Simulation summary

AgLuSSe [R-3m, no. 166], +3% biaxial strain in the (11-20) plane, other dimensions held / HISS / calculated lowest direct band-gap energy E_dir: 2.572 eV
Ga2In5As3P4 [R3m, no. 160] / HSE06 / calculated lowest direct band-gap energy E_dir: 0.749 eV